Computed values

crystal & space group & system & theory & volume per atom [Å3/atom] \\
\hline
monoclinic PtPdSe₂S₂ & #4 & +3% [100] uniaxial strain & rev-vdW-DF2 & 21 \\
NaLaRu2O6 & Amm2 & +3% biaxial strain in the (001) plane & DFT-PBE & 12 \\